Within ωB97M-V//ωB97X-D3(BJ), the unimolecular decomposition of the free C₂F₅Br cation to Br + C₂F₅⁺ (parent molecule: bromopentafluoroethane) (remark: not checked against measurements) is found to have a fragmentation energy at 0 K of 0.79 eV. gaseous RhMe3⁺ (cation of: trimethylrhodium) was studied in ωB97M-V//ωB97X-D3(BJ), where its ground-state multiplicity equals 2.